Simulation summary

Compound, Space group, System, Functional, Remark, Absolute Seebeck coefficient S(T = 900 K) at doping level N = 1e+18 cm⁻³ [μV K⁻¹], Absolute Seebeck coefficient S(T = 900 K) at doping level N = 1e+19 cm⁻³ [μV K⁻¹], Absolute Seebeck coefficient S(T = 900 K) at doping level N = 1e+20 cm⁻³ [μV K⁻¹], Absolute Seebeck coefficient S(T = 900 K) at doping level N = 1e+21 cm⁻³ [μV K⁻¹]
ZrW2O8, P213, holes, HSE06 + spin-orbit coupling, "The holes are so heavy that they may hop rather than move in bands, which the calculation assumes", 816, 618, 419, 217
As1 Ni1 Ta1, Pnma, negative charge carriers (e⁻), r2SCAN + spin-orbit coupling, "The undoped crystal's own electrons and holes change the coefficient by 10 μV/K or more up to 10²⁰ per cm³ at 300 K, up to 10²¹ at 600 K and up to 10²¹ at 900 K, and the second set's often at heavier doping and lower temperature too. Those values, of which some even have their sign reversed, hang on the overlap, and on giving electrons and holes the same relaxation time. r2SCAN can close a real gap. HSE06 gives these bands no gap", 11, 10, 3, -50
Bi2TeO6, P21/c, electrons, HSE06 + spin-orbit coupling, -, -781, -582, -384, -183
MoP2O8, P21212, electrons, r2SCAN + spin-orbit coupling, "The electrons are so heavy that they may hop rather than move in bands, which the calculation assumes", -817, -619, -420, -219